First-principles data

- TlB2F7 (space group P31): DD-RSH-CAM with spin-orbit coupling calculated bandgap 9.7 eV